Computed values

Al2GeS (I-42d)
functional: DFT-HSE06
V/N: 21.9 Å³ per atom

monoclinic ThSiPO2N3 (P21/c, no. 14)
functional: DFT-r2SCAN
V/N: 12.3 Å³ per atom

LiGd7Cu15TaO32 (P1)
functional: r²SCAN+U
V/N: 10.9 Å³ per atom

orthorhombic K2Ag3In (Pmma, no. 51)
functional: DFT-r2SCAN
V/N: 28.3 Å³ per atom

tetragonal Sr3Cl2F4 (P4/nmm, no. 129)
functional: r²SCAN+rVV10
V/N: 18.3 Å³ per atom

CaSnAs2 (Fdd2), no spin
functional: DFT-r2SCAN
V/N: 27.4 Å³ per atom

KNaSr3Ir8Si8 (I4mm)
functional: r²SCAN+rVV10
V/N: 18.7 Å³ per atom

cubic AgWO3 (Pm-3m, no. 221)
functional: r²SCANh
V/N: 11.7 Å³ per atom